Computed values

* an N vacancy near the interface of Si3N4 on the polar faces of Al0.25Ga0.75N, 1.5 Å into the amorphous Si3N4 from interface 1, the metal face, (0001), of Al0.25Ga0.75N against Si3N4, total charge +1, reaction: the N vacancy + H2 → 2 H on its cations: r²SCAN + transition-state theory with a kT/h prefactor (remark: one path at one site in one model; the bonds that change differ from those named; not checked against measurements) log₁₀ of the forward reaction rate (s⁻¹) including zero-point energy at 125 °C 7.0, log₁₀ of the forward reaction rate (s⁻¹) including zero-point energy at 400 °C 9.6, log10(k_reverse [s⁻¹]) at 125 °C, incl. ZPE 1.3, log10(k_reverse [s⁻¹]) at 400 °C, incl. ZPE 6.3